First-principles data

At the r²SCAN level, WNi2Rh3 in Cmmm shows an average Bader charge of W of 1.09 e, an average Bader charge of Ni of 0.05 e and an average Bader charge of Rh of -0.40 e.
At the r2SCAN+U level, GeVO4 in I-4 shows an average Bader charge of Ge of 2.51 e, an average Bader charge of V of 2.20 e and an average Bader charge of O of -1.18 e.
At the r²SCAN level, Y4Ni3C5 in C2/m shows an average Bader charge of Y of 1.73 e, an average Bader charge of Ni of -0.29 e and an average Bader charge of C of -1.21 e.
At the r²SCAN level, TaMnFe2C in P4/mmm shows an average Bader charge of Ta of 1.08 e, an average Bader charge of Mn of 0.20 e, an average Bader charge of Fe of 0.07 e and an average Bader charge of C of -1.41 e.
According to r²SCAN, BaIrSn in P21/c has an average Bader charge of Ba of 1.28 e, an average Bader charge of Ir of -1.30 e and an average Bader charge of Sn of 0.02 e.
According to r²SCAN, Zr2CuAg in P4mm has an average Bader charge of Cu of -0.69 e and an average Bader charge of Ag of -0.84 e.
According to r2SCAN+rVV10, C12H8BrClN2O4 in P-1 has an average Bader charge of C of 0.26 e, an average Bader charge of H of 0.18 e, an average Bader charge of O of -0.86 e, an average Bader charge of N of -0.47 e, an average Bader charge of Br of -0.04 e and an average Bader charge of Cl of -0.20 e.
According to r²SCAN, Ti2ZnGa in Fm-3m has an average Bader charge of Ti of 1.03 e, an average Bader charge of Zn of -0.82 e and an average Bader charge of Ga of -1.23 e.
According to r²SCAN, La3Pd2Cu in P21/m has an average Bader charge of La of 1.29 e, an average Bader charge of Pd of -1.44 e and an average Bader charge of Cu of -0.98 e.
According to r²SCAN, Hf2FeP in P21/m has an average Bader charge of Hf of 1.46 e, an average Bader charge of Fe of -1.22 e and an average Bader charge of P of -1.70 e.
According to r²SCAN, Ag2TeO4 in Pbam has an average Bader charge of Ag of 0.71 e, an average Bader charge of Te of 3.26 e and an average Bader charge of O of -1.17 e.
At the r²SCAN level, V2As in Cmce shows an average Bader charge of V of 0.76 e and an average Bader charge of As of -1.52 e.